[r2SCAN] In2TiO5 (Cmcm, no. 63): formation energy per atom = -2.34 eV atom⁻¹
[r2SCAN] RbHo2Cu3S5 (Cmcm, no. 63): formation energy per atom = -1.46 eV atom⁻¹